DFT results

## InS (Pnnm), Al substituting for S, 1 in 16
HSE results
remark: doubtful: it includes the strain energy of another functional's geometry
energy of substitution: 4.9 eV